Compound & Symmetry & System & Functional & Remark & Result \\
\hline
Cu & Fm-3m & Mn_Cu–Mn_Cu defect pair, supercell with 108 lattice sites & RPBE on rescaled r²SCAN geometries & not checked against measurements; only an order of magnitude, with no vibrational entropy & equilibrium log₁₀[c$_{pair}$/(c$_{1}$ c$_{2}$)] in dilute solution at 100 °C (c$_{1}$ and c$_{2}$ for unpaired atoms, all concentrations per host atom) 1.8; equilibrium log₁₀[c$_{pair}$/(c$_{1}$ c$_{2}$)] in dilute solution at 400 °C (c$_{1}$ and c$_{2}$ for unpaired atoms, all concentrations per host atom) 1.6 \\
W2C & P-31m & Pd on C's site, the lowest of the inequivalent sites & r2SCAN meta-GGA & - & Bader charge on Pd -0.74 e; local magnetic moment on Pd 0 μ_B; trace of the relaxation volume tensor 12.8 Å³; nearest Pd–W separation 2.38 Å \\
monoclinic HfO$_{2}$ & P2$_{1}$/c & defect pair of a vacancy on the O sublattice and a W dopant on a Hf site, charge -1, spin 3/2, on the O site with 3 Hf at a mean 2.08 Å, about C1 symmetry, nucleus: W with 5 O at 2.02 to 2.68 Å, part of the defect and with the most spin & HSE06 hybrid DFT & transition-metal guests' couplings missed their lab check; much of the isotropic part may be the PAW potential's error; the PAW potential made test molecules' isotropic parts too large; the orbital term is left out, and may be large; the isotropic part lacks core polarization; in a test radical the isotropic part was over 25% off the all-electron value & isotropic hyperfine parameter a for ¹⁸³W -92.3 MHz \\
defect complex of Mg_Ga and H near the interface of amorphous HfO$_{2}$ on amorphous InGa$_{3}$Zn$_{2}$O$_{8}$ & - & z = 2.9 Å into amorphous InGa$_{3}$Zn$_{2}$O$_{8}$, with z = 0 at interface 1 & HISS & one site in one model; its depth differs with its charge; not checked against measurements & binding energy E$_{b}$ referenced to an isolated H atom, positive for a bound state, for the Fermi level at the valence band maximum of amorphous InGa$_{3}$Zn$_{2}$O$_{8}$ 6.45 eV \\
gas-phase dissociative ionization e⁻ + TiEt4 → TiEt3 + C2H5⁺ + 2 e⁻ & - & - & B2GP-PLYP-D3(BJ)//ωB97X-D3(BJ) & not checked against measurements & thermodynamic threshold (T = 0 K) 10.78 eV \\
β-Si3N4(10-10) with 4.5 NH2 and 4.5 NH per nm² & - & band of the symmetric N-H stretch of weakly hydrogen-bonded NH2 bonded to Si (one mode per cell) at the reacting site after the step N-H* + Hf(NMe2)4 → N-Hf(NMe2)3* + HNMe2, 1.3 nm² cell & rev-vdW-DF2 & the product may have lower forms & average bond length for the stretching mode 1.027 Å \\
RhSi & Pnma & Os migration by the interstitial mechanism, axes b < a < c & optB86b-vdW on r²SCAN geometries & not checked against measurements & migration barrier E$_{m}$ (∥ [010]) 1.59 eV; migration barrier within the (001) plane 2.36 eV; migration barrier in all three dimensions 2.37 eV; highest saddle-point energy along the Os diffusion path relative to bulk Os 5.04 eV; energy of the true interstitial relative to the lowest-energy configuration, in which it occupies a host site 0.47 eV; interstitial migration energy E$_{m}$ along a path that never takes a substitutional site 1.77 eV \\
amorphous In-Ga-Zn oxide (In:Ga:Zn = 10:1:1) & - & In atom (bonded to 5 O at 2.09 to 2.24 Å), defect-free, quenched sample 6 & LAK on r²SCAN geometries & such values missed their lab check, which had only other elements; a learned potential made the glass & ¹¹⁵In C_Q 335 MHz \\
ZnSe & - & defect pair of a N dopant on a Se site and an In dopant on a Zn site, charge 0, C3v symmetry, local vibrational mode: the highest of 2, mainly a stretch of In-N & PBEsol at r²SCAN's lattice & - & harmonic vibrational frequency (64-site supercell, single k-point) 519 cm-1 \\
amorphous In-Ga-Zn-O (In:Ga:Zn = 1:4:1) & - & O atom (bonded to 1 In, 1 Ga and 1 Zn; 3.57 Å from the defect) at interstitial H (charge -1; as a hydroxyl; nearest metals Ga at 2.4 Å, In at 2.7 Å, Ga at 3.0 Å, Ga at 3.3 Å and Ga at 3.4 Å) & LAK on r²SCAN geometries & such values missed their lab check; a learned potential made the glass; metals trap two of the electrons, and in HSE06 such forms are almost never as stable as charge +1; includes a lasting rearrangement of the glass & nuclear quadrupole coupling constant C_Q of ¹⁷O 4.27 MHz \\
interstitial O near the interface of HfO2 on Si(001) & - & 0.9 Å into the Si from interface 2, the lower (001) face of Si against HfO2, bonded to 2 Si at charge 0, bonded to 2 Si at charge -2, Fermi level at the VBM of Si, against O2 molecules & HSE06 hybrid DFT & one site in one model; the defect moves or rebonds away from this site; not checked against measurements & formation energy (q = -2) -0.41 eV \\
dissociation of adsorbed N$_{2}$H$_{4}$ into adsorbed NH$_{2}$NH and H on Rh(100) & - & - & optB88-vdW//rev-vdW-DF2 & not checked against measurements & ΔE of reaction with adsorbates at infinite separation -0.36 eV \\
F interstitial in amorphous In-Ga-Zn-O (In:Ga:Zn = 3:1:2) & - & at a site where it rests at charge -1 as a fluoride ion, with F bonded to In at 2.18 Å, Ga at 2.32 Å, In at 2.34 Å, Zn at 2.50 Å, Fermi level at the conduction band minimum, against ½F2 & HISS & a learned potential made the glass; not checked against measurements; one site in one model & defect formation energy, q = -1 -3.52 eV \\
hydroxylated (101) face of α-cristobalite SiO$_{2}$ with 4.9 OH nm⁻² present as single silanols & - & band of the Hf-O stretch of O bonded to Hf and Zn (mixed with the motion of the slab's own bonds; one mode per cell) at the reacting site after the step Zn-O-H* + Hf(NMe2)4 → Zn-O-Hf(NMe2)3* + HNMe2 (earlier: ZnMe2 binds at O-H and loses Me as CH4, then H2O replaces the grafted group's Me with OH, releasing CH4), 1.6 nm² supercell & r²SCAN+rVV10 & the product may have lower forms & average bond length for the stretching mode 1.898 Å; Cartesian harmonic force constant k coupling the two atoms along their bond 26.8 eV/Å² \\
GaN & - & defect pair of a Si dopant on a Ga site and a Fe dopant on a Ga site, charge +1, spin 5/2, about C1 symmetry, nucleus: Ga with 4 N at 1.93 to 2.01 Å, 3.15 Å from the atom with the most spin & HSE06 hybrid DFT & - & ⁶⁹Ga quadrupole coupling constant 15.2 MHz; electric field gradient asymmetry parameter 0.05; integrated spin magnetization in the atom's Voronoi volume 0.010 electrons; N$_{s}$↑ − N$_{s}$↓ in the atom's PAW sphere 0.002 electrons; net p-electron spin within the atom's projector augmented-wave sphere 0.004 electrons; d-orbital spin population in the atom's PAW sphere 0.004 electrons \\
gaseous PtCl & - & name: platinum monochloride & binary-encounter-Bethe (BEB) theory on G0W0 levels//ωB97X-D3(BJ) & not checked against measurements & total electron-impact ionization cross section Q$_{ion}$(70 eV) 11.2 Å²; total electron-impact ionization cross section Q$_{ion}$(100 eV) 10.8 Å²; total electron-impact ionization cross section Q$_{ion}$(200 eV) 8.51 Å²; total electron-impact ionization cross section Q$_{ion}$(500 eV) 5.00 Å²; total electron-impact ionization cross section Q$_{ion}$(1000 eV) 3.03 Å² \\
a free-standing (112) film of 8 cation layers cut from tetragonal (P42/nmc) ZrO2 & - & indexed on a 3.6 × 3.6 × 5.2 Å cell, with 1 × (O replaced by 2 F) on each face per 37 Å² cell & one-shot HSE06 on r²SCAN+rVV10 orbitals and geometries & not checked against measurements; the bare film is only metastable; it may have no barrier to the lower form; only metastable & substitution energy per O replaced with 2 F, relative to the clean slab, with HF as reactant and H$_{2}$O as by-product (negative if exothermic) -3.023 eV; change in ionization potential relative to the bare film (from the bulk VBM, averaged over both surfaces) 1.70 eV \\
aqueous Si-Ge scission with OH⁻ as the etching species (SiH(GeH$_{3}$)F-GeH$_{3}$ cluster for SiGe) & - & 3 additional explicit H₂O, etchant at 1 mol L⁻¹, associative reaction path & ωB97M-V/SMD//B3LYP-D4 & this method missed its lab check; the change with temperature is unreliable; ωB97M-V's barriers for Ge and SiGe are far above those from measured etch rates & log₁₀(k$_{TST}$/s⁻¹) per bond (80 °C, [etchant] = 1 M) 6.5 \\
polar orthorhombic (Pca21) HfO2 with Ca on 6.25% of the cation sites and compensating vacancies on 3.12% of the O sites & - & clamped to the polar phase's (001) plane at -2% biaxial strain, in its own lowest orientation, one quasi-random Hf30Ca2O62 cell & r²SCAN+rVV10 & - & mean net Bader charge of Ca 1.58 e; mean net Bader charge of Hf 2.72 e; mean net Bader charge of O -1.37 e \\
beta-Ga2O3 & C2/m & Fe on Ga's site next to Li on Ga's site, charge +1, spin 3, on the Ga site with 4 O at a mean 1.84 Å and the Ga site with 6 O at a mean 2.00 Å, about C1 symmetry, nucleus: Li with 4 O at 1.85 to 1.96 Å, part of the defect, 3.32 Å from the atom with the most spin & DD-PBE0 on HSE06 geometries & - & contact hyperfine coupling to the lithium-7 nucleus -0.78 MHz; ⁷Li dipolar hyperfine coupling T (A∥ = a$_{iso}$ + 2T) 0.49 MHz; C$_{Q}$(⁷Li) 0.18 MHz; integrated spin magnetization in the atom's Voronoi volume -0.003 electrons \\
initially bare Si-Co-Si-trilayer-terminated CoSi$_{2}$(111) after adsorption of 12.8 O per nm² & - & surface unit cell of 1.10 nm² & RPBE//r²SCAN+rVV10 & a rebuilt layer, which a real surface needn't reach & WF 4.84 eV; ΔΦ relative to the unmodified surface -0.20 eV \\
silicon-rich a-SiN:H ([H] = 13 at.%, cell composition Si$_{52}$N$_{56}$H$_{16}$) & - & reaction Si-Si + H2 → Si-H + H-Si of one molecule with one Si-Si bond, at one 2.37 Å bond picked as typical, with the attacked Si bonded to 2 N and 2 Si, and the leaving Si to 1 H, 2 N and 1 Si at angles of 100°, 114° and 119° to the bond & r²SCAN on r²SCAN+rVV10 geometries & not checked against measurements; the glass is a bond-switching model & relative energy ΔE of the reactant complex (free gas + empty glass = 0) -0.01 eV \\
amorphous InGaZnO$_{4}$ quenched at 270 K/ps & - & Zn atom (bonded to 4 O; to 5 O without the defect; 2.36 Å from the defect) at an O vacancy with one H 3.5 Å away (charge -1; as H on metal; the missing O was bonded to 1 In and 3 Zn; the metals nearest to the vacant site are In at 1.6 Å, In at 1.8 Å, Zn at 2.0 Å, Zn at 3.6 Å and In at 3.9 Å) & r2SCAN meta-GGA & not checked against measurements; a learned potential made the glass; metals trap two of the electrons, and in HSE06 such forms are almost never as stable as charge +1; includes a lasting rearrangement of the glass; without the cell's charged background, about 0.2 eV higher per unit of positive charge; with the core hole its sign may differ & Zn 1s BE shift (initial state only) vs. mean Zn BE of the defect-free film 0.29 eV; change in the atom's initial-state Zn 1s binding energy on introducing the defect 0.67 eV \\
intermediate in the gas-phase exchange of ligands between In(C$_{2}$H$_{5}$)$_{2}$Cl and Zn(C$_{2}$H$_{5}$)$_{2}$ to give In(C$_{2}$H$_{5}$)$_{3}$ and Zn(C$_{2}$H$_{5}$)Cl & - & on the singlet surface but off the reaction path, with the old bonds as well as the new & r²SCAN-D4//ωB97X-D3(BJ) & not checked against measurements & H$_{rel}$ (298 K, separated reactants as zero) -62.0 kJ mol⁻¹ \\
gas-phase reaction SiFI3 + HI → SiI4 + HF & - & - & r²SCAN-D4//ωB97X-D3(BJ) & - & ΔH$_{rxn}$ at 298 K 65.0 kJ mol⁻¹ \\
vacant In site close to the coherent, pseudomorphic In$_{0.5}$Ga$_{0.5}$As/InP(001) interface & - & depth 6.7 Å in InP from interface 1, 4 P nearest neighbours & HISS & one site in one model; the defect moves or rebonds away from this site; the same calculation in HSE06 missed its lab check & thermodynamic charge transition level ε(+3/+1) referenced to the In$_{0.5}$Ga$_{0.5}$As valence band maximum 0.05 eV; thermodynamic charge transition level ε(+1/-3) referenced to the In$_{0.5}$Ga$_{0.5}$As valence band maximum 0.74 eV \\
Mo2C & Pbcn & B trapped at a vacancy of C, B next to 6 Mo, including the vacancy's formation, B taken from B2H6 with release of H2, removed C referred to the pure element & RPBE on rescaled r²SCAN geometries & not checked against measurements & heat of solution without zero-point correction 0.10 eV; E$_{sol}$ incl. r2SCAN ZPE -0.20 eV \\
pristine palladium (111) substrate & - & C atom (bonded to 2 H, O and C) of intact adsorbed EtOH, coverage 0.95 × 10¹⁴ cm⁻² & PBEsol ΔSCF on r²SCAN+rVV10 geometries & not checked against measurements & core-level C 1s binding-energy shift (relative to C bonded to 2 H, O and C in gaseous EtOH, after adding the adsorbate-free surface's work function) -1.20 eV \\
hydroxylated (0001) surface of wurtzite ZnO with 5.6 bridging OH groups per nm² & - & C atom (in C7H19N2Sn; bonded to 3 H and N; one of 4 alike) of the adsorbed product of the step O-H* + Sn(iPr)(NMe2)3 → O-Sn(iPr)(NMe2)2* + HNMe2, coverage 0.92 × 10¹⁴ cm⁻² & r²SCAN+rVV10 & the slab has an unscreened polarization field; the product may have lower forms & length of the shortest carbon–hydrogen bond 1.09 Å; longest C–H bond 1.10 Å; d(C–N) 1.46 Å; vertical distance above the highest heavy atom of the adsorbate-free surface 1.4 Å \\
CH$_{4}$ on Al-terminated NiAl(100) & - & - & rev-vdW-DF2 & - & C–H bond distance in the adsorbate 1.10 Å \\
amorphous gallium-zinc oxide (1:2 Ga:Zn) & - & O atom (bonded to 1 Ga and 2 Zn at 1.83 to 1.96 Å) (the lower in coupling of 2 such), non-defective cell, melt-quench realization 7 & LAK on r²SCAN geometries & such values missed their lab check; a learned potential made the glass; the sign means little, as η is near 1 & nuclear quadrupole coupling constant C_Q of ¹⁷O -3.55 MHz \\
unfunctionalized RuAl(110) & - & ordered monolayer of the sulfonic acid C10H5F17O3S (R-SO3H → RSO3* + ½ H2, R = 1H,1H,2H,2H-perfluorodecyl), 2.66 × 10¹⁴ molecules/cm², 1 per cell & rev-vdW-DF2 & this kind of calculation missed its lab check; r2SCAN+rVV10's magnetism here may be an artefact & monolayer thickness d between the uppermost atoms of the uncoated substrate and of the molecules, neglecting H 12.7 Å \\